Calculated properties

1. cubic pyrochlore scandium pyrogermanate, H in an interstitial position (H_i): derived from the study of a defect (r2SCAN, against HSE06's band edges), and from the study of self-trapping (r2SCAN, with the carrier's self-interaction removed) energy change on substituting a proton for a hole -0.85 eV
2. hexagonal palladium monotelluride: DFT-r2SCAN (remark: with most of the surface rearranged) elongation ratio of the Wulff shape 1.17, flatness of the minimum-surface-energy crystal shape 1, average surface energy γ_avg of the Wulff particle 0.43 J/m^2, E_f of a 5 nm nanoparticle -0.276 eV atom⁻¹, equilibrium crystal shape (ECS) sphericity Ψ 0.92
3. Pd4Al3Ge in R3: DFT-r2SCAN D_calc 8.25 g/cc, decomposition energy ΔEd (compound minus competing phases) 24 meV atom⁻¹, cohesive energy per atom 4.66 eV atom⁻¹, DOS at the Fermi level 0.20 per eV per atom
4. monoclinic Mo2As3P in Cm, monoclinic: DFT-r2SCAN E_form -0.3 eV atom⁻¹
5. orthorhombic ZnBa3O4 in Pnma, orthorhombic: r2SCAN+rVV10 shear modulus G 21 GPa, elastic modulus (E) 57 GPa
6. Sc2NiAs in Amm2: r2SCAN+rVV10 volume 17 A^3/atom
7. monoclinic ZrAgCsTe3 in P21/m, monoclinic: r2SCAN+rVV10 bulk modulus B0 26 GPa
8. rosiaite-type manganese antimonate (10-12) surface, on: anion: DFT-r2SCAN H adsorption energy at an anion site -1.27 eV